DFT results

When the (010) facet of Ag3CaSr (No. 63) (13.9 Å film) is calculated with GGA-PBEsol, the E_surf is 0.58 J/m2.